DFT results

Task: estimate the LAK result for interstitial H in a stack of amorphous Al2O3 between TiN(001) electrodes with 5.2 more O per nm² (4.4 Å from the electrode's outer plane at interface 1, in the amorphous Al2O3, 8.6×10¹³ per cm²) (remark: one site in one model; includes another atom's leaving its site; only one void was searched; not checked against measurements).
Answer: formation energy at the Fermi energy of the electrode, using the H2 molecule as the chemical potential reference -0.54 eV

Task: estimate the LAK result for La replacing Ti in the TiN(001)/m-HfO2(010)/TiN(001) stack with 7.5 additional O per square nanometre (outermost electrode layer at interface 1, site coordinated by 5 N + 1 O, 9.4×10¹³ cm⁻²) (remark: one site in one model; not checked against measurements).
Answer: formation energy at the electrode Fermi level, referenced to dhcp La and hcp Ti 0.71 eV

Task: estimate the PBEsol result for C-for-O substitution in the TiN(001)/a-ZrO2/TiN(001) stack (excess O: 5.2 nm⁻²) (mixed Ti/Zr site (1 Ti, 2 Zr), 1.0 Å from the electrode's outermost plane at interface 1, 8.6×10¹³ cm⁻²) (remark: one site in one model; the defect moves or rebonds away from this site; includes another atom's leaving its site; includes a wider rearrangement of the stack; not checked against measurements).
Answer: ΔEf at the electrode Fermi energy (reference states: graphite, O2 molecule) 5.92 eV

Q: What does r2SCAN give for Al_Hf in the a-HfO2/a-SiO2 stack between TiN(001) contacts with 1.7 excess O per nm² (5.8 Å from the electrode's outer plane at interface 1 (with the amorphous HfO2), in the amorphous HfO2, at a site bonded to 7 O, 8.6×10¹³ per cm²) (remark: one site in one model; includes a wider rearrangement of the stack; not checked against measurements)?
A: The formation energy with EF pinned to the electrode's Fermi level, against fcc Al and hcp Hf is 1.28 eV.

Task: estimate the r2SCAN result for O vacancy in amorphous SiO2 stack with TiN(001) electrodes and 1.7 extra O per nm² (6.2 angstrom from the electrode's outer atomic plane at interface no. 2, inside non-crystalline SiO2, bonding partners 2 Si, 8.6×10¹³ per square centimetre) (remark: one site in one model; not checked against measurements).
Answer: formation energy at the Fermi energy of the electrode, using the O2 molecule as the chemical potential reference 5.72 eV, electrode scavenging energy for this O, substituting an interior N that is pushed to or towards the interface, negative if favorable 3.84 eV, oxygen scavenging energy of this site, with the O filling an existing N vacancy of the electrode (negative = favorable) 1.02 eV and ΔE_seg of O from this site to the nearer interface (negative = favourable) 1.43 eV